First-principles data

crystal, space group, case, theory, remark, result, experiment
orthorhombic Ga2O8SbTa, Cmmm, -, DFT-HSE06, -, calculated smallest direct gap 3.563 eV, -
monoclinic Br2O2Pb2Sr, C2/m, -, CAM-B3LYP, -, calculated smallest direct gap 6.206 eV, -
orthorhombic silver dicyanamide, Pnma, uniaxial strain ε = -3% along [001], GW (G0W0 from PBE), -, calculated smallest direct gap 5.557 eV, -
cubic PRuV, F-43m, at the lattice parameters of VRuAs, TASK, -, calculated smallest direct gap 1.478 eV, -
orthorhombic InRbSe, Cmcm, -, DFT-HSE06, -, calculated smallest direct gap 0.415 eV, -
Ba2ZnSeO6, Fm-3m, -, DFT-r2SCAN, doubtful: the gap is so narrow that the bands may be crossed or inverted, calculated smallest direct gap 0.077 eV, -
monoclinic Ba2BiLaO6, C2/m, "uniaxially strained by -4.5% along [010], zero transverse strain", DFT-HSE06, -, "calculated smallest direct gap 4.149 eV; energy relative to the unstrained cell 21.27 meV/atom; uniaxial stress, positive in tension -9.322 GPa", "unstrained Ba2BiLaO6 (monoclinic double perovskite, C2/m): optical gap = 1.77 eV (powder, diffuse reflectance)"
orthorhombic CaO8TeZr2, Cmmm, biaxially strained by -3% in the (001) plane, DFT-HSE06, -, "calculated smallest direct gap 4.770 eV; energy relative to the unstrained cell 24.55 meV/atom; mean in-plane stress, positive in tension -10.60 GPa", -
monoclinic BGa2InN4, Pm, -, DFT-HSE06, -, calculated smallest direct gap 2.208 eV, -
monoclinic BiBr2SbTe2, Pm, at the lattice parameters of BiSbTe2I2, HSE06+D3, -, calculated smallest direct gap 1.718 eV, -
CsAu, Cmcm, -, DFT-HSE06, -, calculated smallest direct gap 0.420 eV, -
orthorhombic Al2O8PSb, Cmmm, -, DFT-r2SCAN, -, calculated smallest direct gap 2.845 eV, -